Computed values

Calculations on CuAu-I ordered In0.5Ga0.5As [P-4m2, #115] (at 1.5 GPa) with DFT (PBEsol) yield a unit-cell parameter a of 4.115 Å, a c of 5.860 Å, a D_calc of 5.595 g/cc, a mean nearest-neighbor separation of 2.494 Å, a shortest As–neighbor distance in the first coordination shell of 2.460 Å and a longest As–X distance (X = first-shell neighbor) of 2.596 Å.